DFT results

r2SCAN on HSE06 geometries gives the B-vacancy pair (B_{Ge}–V_{Ge}) in diamond-cubic germanium (at the measured lattice, charge 0, spin 1/2, about Cs symmetry, nucleus: Ge with 4 Ge at 2.45 to 2.46 Å, 4.09 Å from the atom with the most spin) (remark: sensitive to the k-mesh) a net spin on the atom (in its Voronoi cell) of 0.036 electrons.

r2SCAN+rVV10//rev-vdW-DF2 predicts that adsorbed Ru(c-CH₂CHCHCHCHCH)(C₆H₆) on Ru(0001) (remark: the same calculation in rev-vdW-DF2 missed its lab check) has a formation energy (against Ru(s), CH4(g) and H2(g)) of 11.15 eV.